DFT results

AlHgZr2 (space group No. 65) was studied in BEEF-vdW, where its heat of formation equals -0.21 eV per atom.
Within r²SCAN, Ga2AgPSe2 (space group No. 119) ((001) biaxial strain, ε = -0.5%) is found to have a strain energy Es of 0.432 meV per atom and an average in-plane stress (tensile positive) of -0.472 GPa.
Within GW (G0W0 from r2SCAN), CaBaGeS4 (space group No. 11) (ε = -3% along [100], all other strain components zero) is found to have a computed bandgap energy of 4.24 eV.
Within r²SCAN, MgZrRuRh (space group P-43m) is found to have an electronic DOS in a window of about ±0.4 eV centered on the Fermi energy of 0.449 states/eV per atom.
GaAu2AsSe4 (space group No. 82) was studied in HSE06, where its computed bandgap energy equals 0.93 eV.
Within PBEsol, Bi2InSe4 (space group No. 55) (keeping the InBi2S4 lattice) is found to have a computed bandgap energy of 0.00 eV.
Within PBEsol+DMFT, V3Mn2ReCo3Pt3 (space group P-1) is found to have a computed bandgap energy of 0.00 eV.
Within r²SCAN, AlMn2CrB4 (space group No. 47) is found to have an a of 2.810 Å, a lattice constant b of 2.922 Å, a cell parameter along the c axis of 8.073 Å, a volumetric mass density of 5.814 g/cc and an avg. NN distance rNN of 1.949 Å.
Within r²SCAN, Al4GaAs4Sb (space group No. 44) ((001) biaxial strain, ε = +1.5%) is found to have a harmonic average of the effective mass of holes over crystal directions of 0.244 m₀, a strain energy Es of 3.638 meV per atom and an average in-plane stress (tensile positive) of 1.617 GPa.
indium beta-alumina (Al11InO17) ((10-10) biaxial strain, ε = +2%) was studied in r²SCAN, where its lowest optical phonon frequency at Γ (imaginary shown as negative) equals 36.22 cm-1, its average high-frequency dielectric constant equals 3.068 and its directionally averaged long-wavelength refractive index equals 1.752.
Sn4Cu4La3 (space group No. 217) was studied in SevenNet-l3i5 (machine-learned potential), where its heat of formation equals -0.50 eV per atom.
Within r²SCAN, Lu3NbO7 (space group Cmcm) is found to have a heat of formation of -3.56 eV per atom.
Within SCAN+rVV10, Bi (space group No. 194) is found to have an electronic DOS in a window of about ±0.2 eV centered on the Fermi energy of 0.586 states/eV per atom and a mean Fermi speed of 12.87 10⁵ m/s.
Within PBEsol, Cu3W2Ti2 (space group No. 156) is found to have an electronic DOS in a window of about ±0.2 eV centered on the Fermi energy of 0.815 states/eV per atom.
Pu2Pt2Ge (space group P4/mbm) was studied in r²SCAN (remark: not the ground state), where its mean atomic volume equals 21.7 A^3/atom.
Experiment gives TiMg2O4 (Fd-3m) a formation enthalpy of -2164 kJ/mol (298 K). TiMg2O4 (space group No. 164) was studied in SCAN (remark: doubtful: it includes the strain energy of another functional's geometry), where its heat of formation equals -3.14 eV per atom.
SnAgCs2Br5Cl (space group No. 107) was studied in HSE06, where its mean atomic volume equals 34.4 A^3/atom.
Within PBEsol, Cd2Zn4S5Te (space group P3) (-4.5% biaxial strain in the (0001) plane) is found to have a computed min. direct gap of 1.349 eV.
CaN6 (space group No. 70) ((100) biaxial strain, ε = -1.2%) was studied in r²SCAN, where its electron band mass equals 0.83 m₀.
PdS6Br2 (space group No. 2) (uniaxial strain ε = +1% along [001]) was studied in rev-vdW-DF2, where its mean atomic volume equals 23.5 A^3/atom.
filled beta-cristobalite-type TaCsN2 was studied in LDA, where its K0 equals 115 GPa.
Hg5Zn3Se4Te4 (space group No. 8) (58% unlike-species pairs, Cm ordering) was studied in r²SCAN, where its a equals 15.19 Å, its lattice constant b equals 8.708 Å, its cell parameter along the c axis equals 7.212 Å, its volumetric mass density equals 7.050 g/cc, its avg. NN distance rNN equals 2.589 Å and its angle between the a and c axes of the conventional cell equals 90.13 deg.
Experiment gives Nb2O5 (I4/mmm) a = 20.44 Å (M, single crystal, single-crystal X-ray diffraction) and a density of 4.4 g/cm³ (M, X-ray density). Within r²SCAN, M-Nb2O5 is found to have an a of 20.46 Å, a cell parameter along the c axis of 3.802 Å, a volumetric mass density of 4.438 g/cc and an avg. NN distance rNN of 1.858 Å.
RhCo6 (space group No. 12) was studied in MACE-MPA-0 (machine-learned potential) (remark: without LO-TO splitting), where its maximum zone-center phonon frequency (no LO-TO splitting) equals 232 cm-1.